When a (10-10) slab of VMoP2 (#164) (8.1 Å film) is calculated with PET-MAD-S 1.6 (machine-learned potential), the surface energy per unit area is 1.74 J/m2.

We ran r2SCAN+SOC on a (001) slab of ZrIn2 (#141) (6.8 Å film) (remark: doubtful: it includes the strain energy of another functional's geometry) and found that its surface energy per unit area is 1.13 J/m2.

When a (101) slab of Sc2NiAl4Ge2 (#139) (7.8 Å film) is calculated with PET-OMat-S (machine-learned potential), the surface energy per unit area is 1.18 J/m2.

We ran r2SCAN on a (10-11) slab of Mn2Te3 (#193) (8.1 Å film) (remark: doubtful: it includes the strain energy of another functional's geometry) and found that its surface energy per unit area is 0.27 J/m2.